First-principles data

1. HCO adsorbed on Ru(0001) precovered with 1.3 dmbd per nm², 1.59 nm² cell, dmbd: 2,3-dimethylbutadiene: r2SCAN+rVV10//rev-vdW-DF2 (remark: the same calculation in rev-vdW-DF2 missed its lab check on clean surfaces; an adsorbed state may be short-lived; the clean surface's cell may differ in width) ΔE_ads relative to the clean surface (positive = weaker adsorption) 0.07 eV